Calculated properties

formula & space group & system & method & result \\
\hline
Zr$_{3}$MgN & Pmmm & neutral B interstitial, supercell size: 30 atoms & HSE06 & average DOS within approximately ±0.4 eV of the Fermi level 0.383 states/eV per atom \\
Mn5Si3-type Zr$_{5}$Si$_{3}$ & P6$_{3}$/mcm & Bi dopant on a Zr site (8-fold site), x_Bi = 3.33% & rev-vdW-DF2 & average DOS within approximately ±0.4 eV of the Fermi level 0.574 states/eV per atom \\
Pd$_{5}$ScSi & P4/mmm & - & PBEsol & average DOS within approximately ±0.4 eV of the Fermi level 0.226 states/eV per atom \\
Ta9Co2S6 & P-62m & - & AM05 & average DOS within approximately ±0.4 eV of the Fermi level 0.532 states/eV per atom \\
Y3ScAl4 & P4/mmm & Zn substituting for Al (8-fold site), 1 in 16 & r2SCAN+D3(BJ) & average DOS within approximately ±0.4 eV of the Fermi level 0.438 states/eV per atom \\
Mo$_{2}$Ti & I4/mmm & Hf dopant on a Ti site, 1/9 substitution & r2SCAN & average DOS within approximately ±0.4 eV of the Fermi level 0.847 states/eV per atom \\
AlRh$_{2}$Mg$_{2}$ & P4/mbm & neutral Mg vacancy defect, supercell size: 40 atoms & r2SCAN & average DOS within approximately ±0.4 eV of the Fermi level 0.207 states/eV per atom \\
AuNb$_{3}$ & P4/mmm & Cd dopant on an Au site, 1/8 substitution & HSE06 & average DOS within approximately ±0.4 eV of the Fermi level 0.731 states/eV per atom \\
ordered Ge$_{0.5}$Si$_{6.5}$C & Cm & neutral Si vacancy defect (site 3 of 10), supercell size: 32 atoms & HSE06 & average DOS within approximately ±0.4 eV of the Fermi level 0.093 states/eV per atom \\
Sn$_{3}$Pd$_{2}$Mg$_{8}$ & Cmmm & - & PBEsol & average DOS within approximately ±0.4 eV of the Fermi level 0.328 states/eV per atom; modulus of rigidity (Hill average) 21.66 GPa; VRH-averaged elastic modulus E 57.23 GPa; Poisson's ratio (Hill) 0.321; polycrystalline longitudinal elastic wave velocity v$_{l}$ 4.299 km/s; polycrystalline shear wave velocity 2.208 km/s \\
Mo$_{8}$Nb & I4/mmm & - & r2SCAN+D3(BJ) & average DOS within approximately ±0.4 eV of the Fermi level 0.535 states/eV per atom \\
ScPd2Ga & Fm-3m & Pb substituting for Ga, 25% Pb & r2SCAN & average DOS within approximately ±0.4 eV of the Fermi level 0.479 states/eV per atom \\
Sc2HfRu3 & P-3m1 & Pd substituting for Ru (next to 1 Hf and 7 Sc), 1 in 18 & PBEsol & average DOS within approximately ±0.4 eV of the Fermi level 0.595 states/eV per atom \\
Ta2Sn3S2Se8 & P3m1 & N substituting for S (next to 3 Ta), 1 in 6 & rVV10 & average DOS within approximately ±0.4 eV of the Fermi level 0.352 states/eV per atom \\
In$_{8}$Co & P31m & neutral In vacancy defect (next to 1 Co and 8 In), supercell size: 27 atoms & HSE06 & average DOS within approximately ±0.4 eV of the Fermi level 0.431 states/eV per atom \\
Be$_{4}$B & P4/nmm & neutral B vacancy defect, supercell size: 40 atoms & r2SCAN & average DOS within approximately ±0.4 eV of the Fermi level 0.122 states/eV per atom \\
CrPd14Ga & P4/mmm & neutral Pd vacancy (site 1 of 5), 32-atom cell & HSE12 & average DOS within approximately ±0.4 eV of the Fermi level 0.407 states/eV per atom; spin polarization near the Fermi level 43.19 %; largest local spin magnetic moment μ$_{spin}$ 3.740 μB \\
AuZr$_{2}$C & P6$_{3}$/mmc & Si dopant on a C site, 1/8 substitution & SOGGA & average DOS within approximately ±0.4 eV of the Fermi level 0.686 states/eV per atom \\
Rh$_{3}$Zr$_{2}$Si & R$\bar{3}$m & Sn dopant on a Si site, 1/4 substitution & PBEsol & average DOS within approximately ±0.4 eV of the Fermi level 0.697 states/eV per atom \\
Sc4Ga3Si & Pmm2 & Sb substituting for Si, 1 in 4 & HSE06 & average DOS within approximately ±0.4 eV of the Fermi level 0.532 states/eV per atom \\
Mg6Ag5Sn & Immm & Sb substituting for Sn, 1 in 4 & HSE03 & average DOS within approximately ±0.4 eV of the Fermi level 0.252 states/eV per atom \\
CrTi$_{4}$CN$_{4}$ & R$\bar{3}$m & neutral N vacancy defect (next to 3 Cr and 3 Ti), supercell size: 40 atoms & PBEsol & average DOS within approximately ±0.4 eV of the Fermi level 0.412 states/eV per atom; spin polarization near the Fermi level 2.15 %; cell spin magnetic moment 6.059 μB; largest local spin magnetic moment μ$_{spin}$ 1.915 μB \\
Hf4Ti3C3N4 & R3m & B substituting for C (site 3 of 3), 11.1% B & r2SCAN & average DOS within approximately ±0.4 eV of the Fermi level 0.290 states/eV per atom \\
Ga$_{2}$RuV$_{5}$ & P$\bar{4}$m2 & - & PBEsol & average DOS within approximately ±0.4 eV of the Fermi level 1.024 states/eV per atom \\